Simulation summary

We ran HSE06 hybrid DFT on an O vacancy near the interface of HfO2 on Ge(001) (1.1 Å into the amorphous HfO2 from interface 2, the lower (001) face of Ge against HfO2, at a site bonded to 1 Ge + 1 Hf) (remark: one site in one model; one charge is only metastable; this method missed its lab check) and found that its vertical level above valence band of Ge (charge -2 to -1) is 1.13 eV, its relaxation energy after the vertical transition (charge -2 to -1) is 0.26 eV and its mass-weighted displacement ΔQ between the charge states (-1/-2) is 4.5 amu^½ Å.